Formula & System & Method & Remark & Thermodynamically stable charge state for E_F at the GaN valence band maximum [e] & Lowest-energy charge state with the Fermi level at the GaN CBM [e] \\
\hline
an O vacancy near the interface of Al2O3 on GaN(0001) & 1.1 Å into the amorphous Al2O3 from interface 1, the Ga face, (0001), of GaN against Al2O3 & HISS & one site in one model; shallow levels aren't counted; includes a wider rearrangement of the stack; a lower structure may be missing & 2 & 0.00 \\
N substituting for O near the SiO₂/GaN interfaces on both polar faces & 2.0 Å into a-SiO₂ from interface 2, N-face GaN(0001̄)/a-SiO₂, site bonded to 1 Ga and 1 Si & DFT (r2SCAN) & one site in one model; shallow levels aren't counted & 2 & -1 \\
Ga substituting for Si near the Si₃N₄/GaN interfaces on both polar faces & 0.8 Å into the amorphous Si3N4 from interface 2, the N face, (000-1), of GaN against Si3N4, at a site bonded to 4 N & TASK & one site in one model; shallow levels aren't counted & 0.00 & -1 \\
interstitial hydrogen close to the interface between Al₂SiO₅ and GaN(0001) & a-Al₂SiO₅/GaN(0001) (Ga face) interface 1, 1.8 Å into the a-Al₂SiO₅, 1 O bonded at q = +1, 1 Si bonded at q = -1 & hybrid DFT (HSE06) & one site in one model; shallow levels aren't counted; includes a wider rearrangement of the stack; its depth differs with its charge & 1 & -1 \\
vacant Ga site near the interface of pseudomorphic Al₀.₅Ga₀.₅N on GaN(0001) & 4.2 Å into GaN from interface 2, N-face GaN (0001̄) / Al₀.₅Ga₀.₅N, 4-fold N coordination & DFT (r2SCAN) & one site in one model; shallow levels aren't counted; the defect moves or rebonds away from this site & 3 & -3 \\